Calculated properties

MgO [Fm-3m], B on Mg's site next to Na on Mg's site, charge +1, spin 1/2, about C1 symmetry, nucleus: Mg with 6 O at 2.02 to 2.12 Å, 2.11 Å from the atom with the most spin by PBEsol on HSE06 geometries (remark: the sign means little, as η is near 1) → ²⁵Mg NQCC 0.53 MHz